compound; case; theory; remark; shortest Cl–O bond length, q = +5 [Å]
LiNbO3-type TaLiO3; Cl interstitial; DD-RSH-CAM; the guest may have taken a host atom's site; 1.48